Simulation summary

Q: What does r2SCAN on r2SCAN+rVV10 geometries give for an N atom (in C9H24N3Zr; bonded to 2 C and Zr; one of 3 alike) of the adsorbed product of the step O-H* + Zr(NEtMe)4 → O-Zr(NEtMe)3* + HNEtMe on OH-terminated α-cristobalite SiO2(101) bearing 4.9 single Si–OH groups per square nanometer (adsorbed at a surface density of 0.61 × 10¹⁴ per cm²) (remark: the product may have lower forms)?
A: The ground-state Bader charge of N is -1.30 e, the Bader charge on N in the core-hole state, including the charge of the hole is -1.21 e, the extra electrons in the adsorbate's Bader volumes with the core hole relative to the ground state (overestimate of charge transfer) is 0.12 and the spread of the N 1s initial-state shifts across like atoms (highest minus lowest) is 0.29 eV.

Q: What does scalar-relativistic MP2 give for an isolated system of one neutral helium atom and one neutral mercury atom (zero of energy at infinitely separated atoms, lowest electronic state obtained) (remark: not checked against measurements)?
A: The interaction energy ΔE_int at 0.1 Å is 9734.4 eV, the interaction energy ΔE_int at 0.125 Å is 6628.9 eV, the interaction energy ΔE_int at 0.15 Å is 4713.7 eV, the interaction energy ΔE_int at 0.2 Å is 2614.3 eV, the interaction energy ΔE_int at 0.25 Å is 1608.3 eV and the interaction energy ΔE_int at 0.3 Å is 1064.5 eV.

Q: What does HSE06 on r2SCAN geometries give for an In atom (bonded to 6 O at 2.09 to 2.39 Å) (the lower in coupling of 2 such) in non-crystalline In-Ga oxide of metal composition In:Ga = 3:1 (defect-free quenched configuration #2) (remark: such values missed their lab check, which had only other elements; a learned potential made the glass)?
A: The quadrupole coupling constant C_Q of ¹¹⁵In is -235 MHz.

Task: estimate the a collision-limit estimate on CCSD(T)//PBE0-D3(BJ) result for the gas-phase reaction SiCl2 → SiCl + Cl (remark: not checked against measurements).
Answer: common logarithm of an upper bound on the high-pressure-limit rate constant in s⁻¹ at 200 °C -30.8, common logarithm of an upper bound on the high-pressure-limit rate constant in s⁻¹ at 300 °C -22.6 and common logarithm of an upper bound on the high-pressure-limit rate constant in s⁻¹ at 400 °C -16.8

Task: estimate the r²SCAN result for an O atom (bonded to 2 In and 1 Zn; 2.78 Å from the defect) at an O vacancy holding two H (charge 0; as two H on metals; the missing O was bonded to 2 In, 1 Ga and 1 Zn; nearest metals Zn at 2.0 Å, Ga at 2.4 Å, In at 2.5 Å, In at 2.5 Å and Ga at 3.3 Å) in low-density a-InGaZnO4 (ρ = 4.75 g/cm³) (remark: such values missed their lab check; a learned potential made the glass).
Answer: C_Q(¹⁷O) 5.10 MHz and quadrupolar asymmetry parameter η_Q 0.87

Task: estimate the transition-state theory on rev-vdW-DF2//r2SCAN+rVV10 result for butanethiol adsorbed on Si(100)-(2×1):Cl with one Cl per dimer atom (in-plane cell area 1.18 nm², pressure of the gas 10 Pa) (remark: not checked against measurements).
Answer: log10 of the equilibrium site occupancy (fraction of sites) by the intact molecule at 250 °C, neglecting reactions -10.0

Task: estimate the r2SCAN+rVV10 result for V_O near the amorphous-Al2O3/ZnO(11-20) interface (0.5 Å into the ZnO from interface 1, total charge 0, reaction: the O vacancy + H2 → 2 H on its cations) (remark: one path at one site in one model; the H2 is bound to the site; not checked against measurements).
Answer: initial-state energy relative to the isolated neutral site and gas-phase H2 0.47 eV, transition-state energy relative to the isolated neutral site and gas-phase H2 1.18 eV and final-state energy relative to the isolated neutral site and gas-phase H2 -0.21 eV

Task: estimate the r²SCAN result for oxygen impurity at the Σ5 (210)[001] symmetric tilt boundary in fcc copper (1.17 at/nm² of solute) (remark: this method missed its lab check).
Answer: min. E_seg, E(most stable segregation site) − E(most stable site in bulk Cu) -1.14 eV